Computed values

| crystal | space group | functional | remark | alloy formation enthalpy from the Cmmm parent compounds Co<sub>2</sub>PtAl<sub>3</sub> and Co<sub>2</sub>NiAl<sub>3</sub> [meV atom⁻¹] |
|---|---|---|---|---|
| Co<sub>4</sub>NiPtAl<sub>6</sub> | C2/m | vdW-DF2 | doubtful: it includes the strain energy of another functional's geometry | -5.565 |